DFT results

1. Rb3Sb2Br9 in P-3m1: LDA E_form -1.12 eV per atom
2. ClLiO4 in Pnma: revPBE E_form -0.41 eV per atom [observed: formation enthalpy = -381 kJ/mol (298.15 K)]
3. BiClO2Pb in Cmcm: PBE+D3 E_form -1.36 eV per atom
4. Cs2PdSe8 in I41/acd: LDA E_form -0.49 eV per atom